Calculated properties

Ag2BaSSe3Ti in P1 by r2SCAN+rVV10 (remark: without LO-TO splitting) → top optical phonon 415 cm⁻¹
CuMg2TeO6 in P1 by DFT (r2SCAN) (remark: without LO-TO splitting) → top optical phonon 714 cm⁻¹
Au2Ba4O in P2_1/m by DFT (r2SCAN) (remark: has imaginary modes; without LO-TO splitting) → top optical phonon 291 cm⁻¹
FeSnOS in P4/nmm by r2SCAN+U (remark: has imaginary modes; without LO-TO splitting) → top optical phonon 536 cm⁻¹
Au2Se2Sr in I4_1/amd by r2SCAN+rVV10 (remark: without LO-TO splitting) → top optical phonon 244 cm⁻¹
P2Pd3S2Se6 in P-3m1 by r2SCAN+rVV10 (remark: without LO-TO splitting) → top optical phonon 700 cm⁻¹
Ba3O4Zn in R-3c by DFT (r2SCAN) (remark: without LO-TO splitting) → top optical phonon 579 cm⁻¹
MoO2Sn in P2/c by r2SCAN+U+rVV10 (remark: without LO-TO splitting) → top optical phonon 548 cm⁻¹
ReO3-type AlF3 by DFT (r2SCAN) (remark: without LO-TO splitting) → top optical phonon 665 cm⁻¹
BeCrEr3S7 in P6_3 by DFT (r2SCAN) (remark: without LO-TO splitting) → top optical phonon 546 cm⁻¹
1T-RhTe2 in P-3m1 by r2SCAN+rVV10 (remark: without LO-TO splitting) → top optical phonon 193 cm⁻¹
MnPtS4 in C2/m by r2SCAN+rVV10 (remark: without LO-TO splitting) → top optical phonon 360 cm⁻¹